Calculated properties

crystal  space group  functional  E_form [eV atom⁻¹]
Ge₃I₄Br₂  P3̄m1, trigonal  r2SCAN+D4  -0.4
NaLiZn₄Ta₄F₃₀  P2/c, monoclinic  r2SCAN  -3.2